compound; theory; remark; density ρ [g/cm³]; E [GPa]; average cation coordination; mean bond length [Å]; formation energy per atom [eV/atom]
a-Ta0.6La0.4O2.1; r2SCAN+rVV10; a learned potential made the glass; 7.353; 90.4; 6.52; 2.225; -3.37